Computed values

Zn+Nb co-substituted rocksalt GaN (cation-site fractions: 4.17% Zn, 2.08% Nb), zero stress, one Ga₄₅Zn₂NbN₄₈ special quasirandom structure (SQS) by HSE06 on r2SCAN+rVV10 geometries (remark: not checked against measurements) => VBM relative to wurtzite, aligned at the anions 0.15 eV, conduction-band offset relative to the wurtzite phase, aligned at the anions -1.15 eV
Ca+Ti co-substituted rocksalt GaN (cation-site fractions: 8.33% Ca, 8.33% Ti), zero stress, one Ga₄₀Ca₄Ti₄N₄₈ special quasirandom structure (SQS) by HSE06 on r2SCAN+rVV10 geometries (remark: not checked against measurements) => VBM relative to wurtzite, aligned at the anions 0.10 eV, conduction-band offset relative to the wurtzite phase, aligned at the anions -0.19 eV